{"compound": "(310) twin boundary in monoclinic HfO₂", "method": "DFT-r2SCAN", "remark": "a lower structure may exist", "shortest Hf-Hf distance [Å]": 2.97, "d_min(Hf-O) [Å]": 1.92, "shortest O-O distance [Å]": 2.38}
{"compound": "Ga-for-Ge substitution in suspended single-layer GeSe with puckered (phosphorene-like) structure", "method": "DFT-HSE06", "remark": "such values missed their lab check", "E(+1/0) - E_VBM [eV]": 0.52, "E_CBM - E(+1/0) [eV]": 1.39, "CTL (+1/0) w.r.t. vacuum [eV]": -4.60, "E(0/−1) - E_VBM [eV]": 0.97, "E_CBM - E(0/−1) [eV]": 0.94, "CTL (0/-1) w.r.t. vacuum [eV]": -4.14}
{"compound": "amorphous SiO₂ surface with an OH density of 4.1 nm⁻²", "system": "reaction Ru(tmm)(CO)3 → Ru(tmm)(CO)2* + CO (Ru(tmm)(CO)3 = tricarbonyl(trimethylenemethane)ruthenium) at a full inhibitor layer of butanoic acid (bound by nPrCOOH + OH* → C4H7O2* + H2O; 3.4 per nm²), 1.45 nm² cell, gas at 10 Pa", "method": "transition-state theory on rev-vdW-DF2//r²SCAN+rVV10", "remark": "not checked against measurements; an unconfirmed saddle; one patch of a glass that a learned potential made; the separated products may be too high; the slab has a lower form; with estimated vibrations", "log10 of the net rate per site in s⁻¹ at 150 °C, for this reaction in the absence of competing ones": -19.7, "log10 of the net rate per site in s⁻¹ at 250 °C, for this reaction in the absence of competing ones": -16.2, "log10 of the net rate per site in s⁻¹ at 350 °C, for this reaction in the absence of competing ones": -13.9}
{"compound": "Al diffusion along the Σ5 (210)[001] symmetric tilt grain boundary in fcc Cu", "method": "DFT-PBEsol", "remark": "the same calculation in r2SCAN missed its lab check", "substitutional aluminum energy relative to the most stable aluminum state there [eV]": 0.00, "excess energy of the Al_Cu–V_Cu defect complex over the most favorable Al state there [eV]": 0.31, "E(Al interstitial or interstitialcy) − E(most stable Al state there) [eV]": 0.32}
{"compound": "melt-quenched amorphous InGaZnO₄ (quench rate 3 K/ps)", "system": "O atom (bonded to 1 Ga and 3 Zn; 3.51 Å from the defect) at an O vacancy (charge +2; the missing O was bonded to 1 In, 1 Ga and 1 Zn; nearest metals Zn at 2.2 Å, Ga at 2.5 Å, In at 2.7 Å, Ga at 3.2 Å and In at 3.4 Å)", "method": "HSE06 on r²SCAN geometries", "remark": "such values missed their lab check; a learned potential made the glass", "¹⁷O quadrupolar coupling constant C_Q [MHz]": 1.59}
{"compound": "gaseous Ir(CO)(PH3)", "system": "name: carbonyl(phosphine)iridium", "method": "B2GP-PLYP-D3(BJ)//ωB97X-D3(BJ)", "remark": "not checked against measurements", "ionisation energy (vertical) [eV]": 7.90, "first VDE of the corresponding monoanion [eV]": 2.20}
{"compound": "tetragonal (P42/nmc) HfO2 with Al on 12.5% of the cation sites and compensating vacancies on 3.12% of the O sites", "system": "stress-free, one quasi-random Hf28Al4O62 cell", "method": "DFT (LDA)", "remark": "the same calculation in r2SCAN+rVV10 missed its lab check; a more distorted form of the stress-free polar phase is lower; the tetragonal cell is distorted, and is tetragonal only on average", "E − E_Pca2_1 [meV per formula unit]": -51.5}
{"compound": "Si–O bond cleavage by NH₃ in the low-k organosilicate cluster model Si(OSiH₃)₂(CH₃)-OSiH₃ in aqueous solution", "system": "3 further explicit waters, etchant at 1 mol/L, associative path", "method": "ωB97M-V/SMD//B3LYP-D4", "remark": "this method missed its lab check", "electronic complexation energy (reactant complex minus separated reactants) [kJ/mol]": -30.5, "electronic energy of the first transition state (Si-N bond formation) relative to the separated reactants [kJ/mol]": -5.2, "electronic energy of INT (adduct) relative to infinitely separated reactants [kJ/mol]": -12.2, "electronic energy of TS2 (Si-O bond cleavage) relative to the separated reactants [kJ/mol]": 54.3, "electronic energy of the exit-channel complex relative to the separated-reactant asymptote [kJ/mol]": -8.5}